{"compound": "amorphous HfO2 with 6.7 OH per 100 Å², then with 3.3 OH per 100 Å² replaced by F", "system": "recoil ejection of HfF2 from the surface, outward-normal kick to the whole HfF2 group incl. shared ligands, 4 Hf-O and 1 F-Hf bonds to the surface, Hf 1.91 Å below the highest atom, 1.19 nm² cell, 0 K, one trajectory, 13.9 eV recoil", "method": "r2SCAN molecular dynamics", "remark": "may be off, as the trajectory didn't conserve energy well; a learned potential made the glass", "change in potential energy ΔU at t = 263.28 fs [eV]": 9.91}
{"compound": "hexagonal tungsten carbide (WC)", "space_group": "P-6m2", "system": "palladium diffusing by the vacancy mechanism, replacing carbon, with a carbon-site vacancy as its partner", "method": "optB86b-vdW on r2SCAN geometries", "remark": "not checked against measurements; the host rearranges differently round the pair and the lone vacancy", "vacancy–solute binding energy, positive for attraction [eV]": 0.77}
{"compound": "amorphous In-Ga-Zn oxide (In:Ga:Zn = 1:2:1)", "system": "O atom (neighbours Ga at 1.90 Å (which has 5 O), Ga at 1.92 Å (4 O), Zn at 2.08 Å (4 O), Zn at 2.31 Å (4 O)), defect-free, quenched sample 8, rearranged to a lower form, 1 eV broadening, energy scale calibrated to ZnO's measured peak", "method": "r2SCAN with half a core hole", "remark": "not checked against measurements; a learned potential made the glass", "O K-edge XAS peak cross-section (1st of 2 peaks) [Mb]": 1.05, "oxygen K-edge photoabsorption cross section at peak 2 of 2 [Mb]": 1.41}
{"compound": "(110) surface of silicon with every outermost atom terminated by a single fluorine atom", "system": "etch step (*Si)(*SiF)2SiF + F2(g) → (*Si)(*SiF)SiF2 + *SiF2 (F2 breaking the Si-Si chain bond), cell area 1.25 nm²", "method": "HSE06-D3(BJ)//r2SCAN+rVV10 with a CCSD(T) cluster correction", "remark": "not checked against measurements", "energy of adsorption before reaction (negative = favourable) [eV]": -0.08}
{"compound": "(2×1)-reconstructed Ge(100) carrying one H on every dimer atom", "system": "etch step (*Ge)2(*GeH)GeH + H(g) → (*Ge)(*GeH)GeH2 + *Ge• (H• breaking the Ge-Ge back bond), 1.28 nm² supercell", "method": "RPBE//r2SCAN+rVV10", "remark": "not checked against measurements", "energy of the product relative to the separated reactants [eV]": -0.96}
{"compound": "clean (110)-oriented GaAs surface", "system": "neutral Se atom on As's site, 1.35 nm² supercell", "method": "r2SCAN+rVV10", "remark": "this method missed its lab check; may include the trapping of the dopant's carrier", "E_seg (layer 6 → top layer), negative if favorable [eV]": -0.94, "segregation energy, 6th atomic layer → 2nd atomic layer (negative = favourable) [eV]": -0.41, "segregation energy, 6th atomic layer → 3rd atomic layer (negative = favourable) [eV]": -0.29, "E_seg(6→4), negative = favourable [eV]": -0.22}
{"compound": "Ag-for-Ti substitution in amorphous Ru50Ti50", "system": "site-averaged", "method": "r2SCAN", "remark": "this method missed its lab check; a learned potential made the glass; only 1 site gave a value; sites were chosen for an easy hop of the host's atom", "vacancy-mechanism activation energy referenced to Ti self-diffusion, ΔEm − Eb with Eb positive for attraction [eV]": -0.50}
{"compound": "extra Ge atom in amorphous SiO2 with one OH group per six Si", "system": "for q = +2, averaged over cells with only the lowest-energy site of each counted", "method": "r2SCAN", "remark": "the glass is a bond-switching model", "Bader effective charge of Ge, positive for electron loss [e]": 1.44, "total spin moment of the cell [μ_B]": 0.0}
{"compound": "F-terminated m-ZrO2(-111) (18.0 F nm⁻²)", "system": "reaction Zr* + 4 F* + pyridine(g) → Zr vacancy + ZrF4(py)(g) (py = pyridine) at a top Zr atom (originally bonded to 6 F; already out on the surface, 6.4 Å from its lattice site), for a reconstructed variant of the surface, lateral cell area 1.33 nm²", "method": "ωB97M-V//r2SCAN+rVV10", "remark": "not checked against measurements; the surface has many rebuilt forms, and lower ones may exist; the surface is metastable, as it has a lower form", "overall reaction energy, normalized per atom removed [eV]": 1.41}
{"compound": "N on Si's site with added H near the SiO2/Si(001) interface, model 2", "system": "at a depth of 0.8 Å in amorphous SiO2 from interface 1", "method": "HSE06", "remark": "one site in one model", "total spin magnetisation in charge state -2 [μ_B]": 0.00}
{"compound": "gaseous RhO3", "system": "name: rhodium trioxide", "method": "G0W0@ωB97X-D3(BJ)//ωB97X-D3(BJ)", "remark": "not checked against measurements; spin-contaminated", "binding energy of the occupied level numbered 1 from the HOMO, degenerate sets counted once [eV]": 11.3, "binding energy of the occupied level numbered 2 from the HOMO, degenerate sets counted once [eV]": 11.4, "binding energy of the occupied level numbered 3 from the HOMO, degenerate sets counted once [eV]": 12.3, "binding energy of the occupied level numbered 4 from the HOMO, degenerate sets counted once [eV]": 12.6, "binding energy of the occupied level numbered 5 from the HOMO, degenerate sets counted once [eV]": 13.0, "binding energy of the occupied level numbered 6 from the HOMO, degenerate sets counted once [eV]": 13.4}
{"compound": "LiF(100)", "system": "ligand transfer F* + BFCl2 → Cl* + BF2Cl, which hands Cl to a top Li atom (originally bonded to 5 F), 1.18 nm² cell", "method": "ωB97M-V//r2SCAN+rVV10", "remark": "r2SCAN+rVV10 missed its lab check on barriers; a higher saddle may lie on the way; a lower path may exist; the saddle covers only a later part of the step", "barrier height measured from the adsorbed state [eV]": 0.59, "transition-state energy vs. reactants at infinite separation [eV]": -0.34}
{"compound": "a free-standing (100) film of 6 cation layers cut from polar orthorhombic (Pca21) ZrO2", "system": "polar axis c, 1×2 cell, bare, doped with 1 N for O and 1 F for O per 51 Å² cell, dopants in the outermost cation layer", "method": "r2SCAN+rVV10", "remark": "not checked against measurements", "average number of cations bonded to N": 4, "average length of the bonds formed by nitrogen [angstrom]": 2.180, "mean QTAIM charge of N [e]": -1.67, "average number of cations bonded to F": 2, "average length of the bonds formed by fluorine [angstrom]": 2.230, "mean QTAIM charge of F [e]": -0.81}
{"compound": "B1 magnesium oxide", "system": "lithium-titanium pair (Li_{Mg}–Ti_{Mg}), charge 0, spin 1/2, about Cs symmetry, nucleus: Ti with 6 O at 1.97 to 2.13 Å, part of the defect and with the most spin", "method": "HSE06", "remark": "transition-metal guests' couplings missed their lab check; the orbital term is left out, and may be large", "dipolar hyperfine constant T for ⁴⁷Ti (A∥ = a_iso + 2T) [MHz]": 17.6}
{"compound": "an intermediate of the gas-phase ligand exchange V(N(CH3)2)4 + AlH3 → VH(N(CH3)2)3 + AlH2(N(CH3)2)", "system": "doublet, with both the old and the new bonds", "method": "ωB97X-D3(BJ)", "Al-N bond distance (bond that forms during the reaction) [angstrom]": 1.92, "MBO(Al–N) for the bond formed during the reaction": 0.63}
{"compound": "the second transition state in the aqueous cleavage of the Ge-O bond of Ge(OH)F2-OSiH3 (a cluster model of SiGe's oxide) by H3PO4", "system": "3 further explicit waters, etchant at 1 mol/L, associative path; at this point: Ge-O forms", "method": "ωB97M-V/SMD//B3LYP-D4", "Ge-O Wiberg bond order (bond to the leaving group)": 0.66, "IAO partial charge of the central Ge [e]": 1.82, "IAO charge on the leaving O [e]": -0.95, "Ge-O WBO (bond being formed)": 0.06}